Computed values

DFT-PBEsol gives Zn_In (site 1 of 6) in In6N3PAs2 [No. 156] (1 out of 18) a substitution energy E_sub of -0.28 eV.
DFT-HSE06 gives a NaBeP(100) slab [No. 129] (11.2 Å thick film) a mean NN distance of 2.402 Å, an extent of the slab's atomic coordinates along the surface normal of 9.741 Å and a shortest interatomic distance of 2.121 Å.
DFT-PBEsol predicts that Pd_Sn in Ruddlesden-Popper barium orthostannate [No. 139] (1 out of 5) has a calculated maximum gap around the Fermi energy of 1.600 eV and a calculated energy gap between occupied and unoccupied states of 1.600 eV.
DFT-PBEsol gives O_B in Ta3B2 [No. 127] (1 out of 12) a density of states N(E) averaged over approximately EF ± 0.4 eV of 0.312 states/eV per atom.
optPBE-vdW gives HfTi2C2N [No. 107] a density of states N(E) averaged over approximately EF ± 0.4 eV of 0.269 states/eV per atom.
DFT-HSE06 predicts that CaZnGe [P-62m] has a calculated energy gap of 0.00 eV.
DFT-r2SCAN gives Ag_Rh in Ir2RhGa4 [No. 139] (1 out of 4) a density of states N(E) averaged over approximately EF ± 0.4 eV of 0.404 states/eV per atom.
HSEsol predicts that Nb substituting for Zr in ZrNiCuSi2 [I-4m2] (1 in 5) has a density of states N(E) averaged over approximately EF ± 0.4 eV of 0.213 states/eV per atom.
rev-vdW-DF2 gives HfZrTiTeSe5 [No. 8] a density of states N(E) averaged over approximately EF ± 0.4 eV of 0.315 states/eV per atom and an enthalpy of mixing ΔH_mix from the Cm end members HfZrTiTe6 and HfZrTiSe6 of 8.020 meV per atom.
Stillinger-Weber (force field) predicts that Zn3Se2Te [Cc] has a volume per atom of 24.7 Å^3/atom.
DFT-HSE06 predicts that In6Ga [No. 12] has a density of states N(E) averaged over approximately EF ± 0.4 eV of 0.353 states/eV per atom.
SevenNet-0 (machine-learned potential) gives V_In^{0} (next to 2 As and 2 P) in ordered InP0.75As0.25 [No. 25] (32-site supercell, all Δμ = 0 relative to the elemental phases) a defect formation enthalpy ΔHf of 1.98 eV.
DFT-PBEsol gives ordered Ba5As1.5P1.5 [No. 38] a formation energy per atom of -0.98 eV atom⁻¹.
DFT-PBEsol gives a slab model of the (001) surface of BaIr4In6 (film thickness ~10 Å, plane indexed on the ordered lattice, Al replacing the outermost In atoms) a density of states N(E) averaged over approximately EF ± 0.2 eV of 0.672 states/eV per atom.
DFT-r2SCAN gives La_Nb in potassium niobate [No. 6] (1 out of 6) an a of 4.294 Å, a lattice parameter b of 4.025 Å, a cell parameter along the c axis of 4.166 Å, a doped-site bond distance d_avg, averaged over the 6 nearest neighbours of 2.354 Å and a relative change in volume per atom of 10.66 %.
BLYP gives a neutral Al-on-Y antisite in LaYZnAl [F-43m] (32-atom cell, from the pure elements) (remark: doubtful: it includes the strain energy of another functional's geometry) a defect formation enthalpy ΔHf of 0.43 eV.